Within SevenNet-l3i5+D3(BJ) (machine-learned potential), trigonal Mg3H4O5 [P-3m1, trigonal] (+1% uniaxial deformation along [1-100]) is found to have a strain energy of 0.405 meV per atom and a stress along the uniaxial loading direction (positive for tension) of 1.572 GPa.
tetragonal GaAl3N4 [P-4m2, tetragonal] (ε_biax = -3.6% in the (110) plane, all other strains zero) was studied in r²SCAN, where its strain energy equals 44.08 meV per atom and its average in-plane stress (σxx + σyy)/2 (tensile > 0) equals -19.41 GPa.
Within SevenNet-l3i5 (machine-learned potential), monoclinic In2GaPAs2 [Cm, monoclinic] (-2% (001) biaxial strain) is found to have a strain energy of 6.570 meV per atom and an average in-plane stress (σxx + σyy)/2 (tensile > 0) of -1.985 GPa.
Within PET-OMAD-S+D3(BJ) (machine-learned potential), rhombohedral In2GaAl2N5 [R3m, rhombohedral] (ε_biax = +2.4% in the (0001) plane, all other strains zero) is found to have a strain energy of 16.62 meV per atom and an average in-plane stress (σxx + σyy)/2 (tensile > 0) of 8.509 GPa.
Within MACE-MPA-0 (machine-learned potential), Cu2FeSnSe4 [I-42m] (-1.5% uniaxial strain along [110]) is found to have a strain energy of 0.866 meV per atom and a stress along the uniaxial loading direction (positive for tension) of -0.786 GPa.
Within PET-OMAD-S (machine-learned potential), TiNbGe2Si2 [C2] (+1.5% shear strain between [100] and [010]) is found to have a strain energy of 0.992 meV per atom and a shearing stress of 1.462 GPa.
cubic CuAlCr4S8 [F-43m, cubic] (-1% uniaxial deformation along [111]) was studied in SevenNet-0 (machine-learned potential), where its strain energy equals 0.529 meV per atom and its stress along the uniaxial loading direction (positive for tension) equals -0.953 GPa.
Within PET-MAD-S 1.6 (machine-learned potential), alpha-Ti [P6_3/mmc, hexagonal] (+0.5% (0001) biaxial strain) is found to have a strain energy of 0.558 meV per atom and an average in-plane stress (σxx + σyy)/2 (tensile > 0) of 1.023 GPa.
Within EAM (force field), monoclinic Au4Ag [C2/m, monoclinic] (+1% uniaxial deformation along [010]) is found to have a strain energy of 0.444 meV per atom and a stress along the uniaxial loading direction (positive for tension) of 0.821 GPa.
rhombohedral NaNbO3 [R3m, rhombohedral] (-1.5% (0001) biaxial strain) was studied in PBE+D3(BJ)-ATM+SOC, where its strain energy equals 4.714 meV per atom and its average in-plane stress (σxx + σyy)/2 (tensile > 0) equals -4.098 GPa.
monoclinic CrTiCN [Cm, monoclinic] (shear strain of +1.2% between the [001] and [010] directions) was studied in PET-OMat-S (machine-learned potential), where its strain energy equals 0.403 meV per atom and its shearing stress equals 1.058 GPa.
c-TiS2 (-0.75% (001) biaxial strain) was studied in GGA-PBEsol, where its strain energy equals 0.813 meV per atom and its average in-plane stress (σxx + σyy)/2 (tensile > 0) equals -0.679 GPa.